rutile-structured TiO2 with Ti-site Si substitution (1 in 8 f.u.), (110) epilayer, in-plane strain ε∥ = +2%, space group P1, rutile prototype axes a ≤ b / DFT-PBEsol (remark: the same calculation in PBEsol on the r2SCAN+rVV10 structure missed its lab check; for one orientation of the dopants) / optical permittivity along a 6.59 / optical permittivity along b 6.60 / optical permittivity along c 8.00
4-formula-unit SrTiO3 perovskite supercell with 1 Ge substituted for Ti, P4/m phase, no external stress, a ≤ b ≤ c in pseudocubic notation / PBEsol on r²SCAN+rVV10 geometries (remark: this method missed its lab check) / optical permittivity along a 5.75 / optical permittivity along b 5.75 / optical permittivity along c 5.72
anatase TiO2, (001) film at +0.5% biaxial strain, space group I41/amd, the ideal anatase cell's axes a ≤ b / DFT (LDA) (remark: the same calculation in PBEsol on the r2SCAN+rVV10 structure missed its lab check) / optical permittivity along a 6.91 / optical permittivity along b 6.91 / optical permittivity along c 6.32
anatase cell of 8 TiO2 units with 1 Sc and 1 Sb occupying Ti positions, lowest-energy ordering found, mechanically free, monoclinic Cm, ideal anatase axes chosen so that a ≤ b / PBEsol on r²SCAN+rVV10 geometries (remark: this method missed its lab check) / optical permittivity along a 6.05 / optical permittivity along b 5.95 / optical permittivity along c 5.61
SrZrO3 crystallized in a perovskite lattice, (111) film, -2% epitaxial strain, P21/c structure, pseudocubic cell with a ≤ b ≤ c / DFT-PBEsol (remark: the same calculation in PBEsol on the r2SCAN+rVV10 structure missed its lab check) / optical permittivity along a 4.65 / optical permittivity along b 4.68 / optical permittivity along c 4.68
perovskite (SrHfO3)_8 cell with Al occupying 1 and Nb occupying 1 of the Hf positions, zero-stress geometry in P-1, lowest-energy atomic arrangement found, axes chosen so that apc ≤ bpc ≤ cpc / DFT-PBEsol (remark: the same calculation in PBEsol on the r2SCAN+rVV10 structure missed its lab check) / optical permittivity along a 4.54 / optical permittivity along b 4.53 / optical permittivity along c 4.54
Ruddlesden-Popper Ca2HfO4, (001) film at -2% biaxial strain, space group Pbca, the ideal Ruddlesden-Popper cell's axes a ≤ b / PBEsol on r²SCAN+rVV10 geometries (remark: this method missed its lab check) / optical permittivity along a 4.07 / optical permittivity along b 4.07 / optical permittivity along c 4.03
SrTiO3 perovskite containing 1 titanium vacancy and 2 oxygen vacancies per 4 formula units, lowest-energy configuration found, zero stress, space group P1, pseudocubic axes with a ≤ b ≤ c / PBEsol on r²SCAN+rVV10 geometries (remark: this method missed its lab check) / optical permittivity along a 4.45 / optical permittivity along b 4.59 / optical permittivity along c 4.55
8-formula-unit SrTiO3 perovskite supercell with 1 Ce substituted for Ti, stress-free, space group R3, pseudocubic axes a ≤ b ≤ c / PBEsol on r²SCAN+rVV10 geometries (remark: this method missed its lab check) / optical permittivity along a 5.62 / optical permittivity along b 5.62 / optical permittivity along c 5.62
rocksalt SrO/BaO (111) superlattice, alternating 2 and 1 cation layers, zero stress, space group P-3m1, pseudocubic axes with a ≤ b ≤ c / PBEsol on r²SCAN+rVV10 geometries (remark: this method missed its lab check) / optical permittivity along a 4.04 / optical permittivity along b 4.04 / optical permittivity along c 4.04
TiO2 with a rutile-type crystal structure, (101) film strained 25% of the way to the lattice of RhO2, space group P21/c, the ideal rutile cell's axes / DFT-PBEsol (remark: the same calculation in PBEsol on the r2SCAN+rVV10 structure missed its lab check; its symmetry isn't settled) / optical permittivity along a 7.41 / optical permittivity along b 7.35 / optical permittivity along c 8.83
anatase TiO2 with 2 P for Ti and 2 N for O in 8 formula units, lowest arrangement found, stress-free, space group P21, the ideal anatase cell's axes a ≤ b / DFT-PBEsol (remark: the same calculation in PBEsol on the r2SCAN+rVV10 structure missed its lab check) / optical permittivity along a 5.91 / optical permittivity along b 5.91 / optical permittivity along c 5.23
anatase TiO2:Ba,H (1 Ba replacing Ti, 2 interstitial H, 8-formula-unit cell), lowest-energy configuration found, zero stress, space group P1, axes of the ideal anatase cell with a ≤ b / DFT (LDA) (remark: the same calculation in PBEsol on the r2SCAN+rVV10 structure missed its lab check) / optical permittivity along a 5.84 / optical permittivity along b 5.95 / optical permittivity along c 5.53
SrSnO3 crystallized in a perovskite lattice, (110) film, biaxial ε∥ = +2%, SG Pnma, pc axes a ≤ b / DFT-PBEsol (remark: the same calculation in PBEsol on the r2SCAN+rVV10 structure missed its lab check) / optical permittivity along a 4.60 / optical permittivity along b 4.60 / optical permittivity along c 4.62
anatase cell of 8 TiO2 units with 1 Mg and 2 Ta occupying Ti positions, lowest-energy ordering found, mechanically free, monoclinic Cm, ideal anatase axes chosen so that a ≤ b / DFT (LDA) (remark: the same calculation in PBEsol on the r2SCAN+rVV10 structure missed its lab check) / optical permittivity along a 6.00 / optical permittivity along b 5.98 / optical permittivity along c 5.43
SrHfO3 (perovskite, 8 f.u.) with Y-for-Hf substitution (×2) and O vacancy (×1), most stable of the arrangements considered, mechanically free, symmetry Pm, pseudocubic a, b, c from shortest to longest / DFT-PBEsol (remark: the same calculation in PBEsol on the r2SCAN+rVV10 structure missed its lab check) / optical permittivity along a 4.36 / optical permittivity along b 4.32 / optical permittivity along c 4.32